First-principles data

Mg$_{7}$O$_{6}$(OH)F (space group P$\bar{3}$m1, no. 164) by r2SCAN+rVV10 => smallest separation ΔE$_{min}$ to the next band for near-edge hole states 0.00 eV, smallest principal effective mass of holes 2.15 m0, splitting between the spin-up and spin-down valence band maxima 0.00 eV, energy separation between the highest and second-highest valence bands at the VBM k-point 0.00 eV